First-principles data

Compound  Symmetry  Functional  Mean electron effective mass [electron masses]  experiment
Bi2Sb2S3Te3  Pm  HSE06+D3(BJ)  0.18  -
moganite (silicon(IV) oxide)  -  r²SCAN  0.50  SiO2 (amorphous): electron mass 0.5 m_e (film, tunnelling effective mass, thermally grown thin oxide, Fowler-Nordheim tunnelling)